{"compound": "cubic PdRhY2", "space_group": "Fm-3m", "method": "GGA-PBEsol", "computed band gap [eV]": 0.0}
{"compound": "tetragonal PdNiPt8", "space_group": "P4/m", "system": "under biaxial strain of -1.6% in the (001) plane", "method": "CHGNet 0.3.0 (machine-learned potential)", "volume [Å³/atom]": 15}
{"compound": "cubic RhCr3", "space_group": "Pm-3m", "method": "HSE", "density of states within about 0.2 eV of the Fermi level [states/eV per atom]": 0.850, "mean Fermi velocity [10⁵ m/s]": 5.177}
{"compound": "RuAlO4", "space_group": "P21/c", "method": "GGA-PBEsol", "longitudinal speed of sound in a polycrystal [km/s]": 8.398, "transverse speed of sound in a polycrystal [km/s]": 4.508, "elastic Debye temperature [K]": 703.7}